InGaZnO4 in the amorphous state, O atom (bonded to 1 In, 1 Ga and 2 Zn; 2.79 Å from the defect) at an O vacancy (charge 0; the missing O was bonded to 2 In and 2 Ga; nearest metals In at 1.6 Å, Ga at 2.0 Å, Ga at 2.4 Å, In at 2.6 Å and Zn at 2.9 Å); HSE06 on r2SCAN geometries (remark: such values missed their lab check; a learned potential made the glass); ¹⁷O C_Q: -2.29 MHz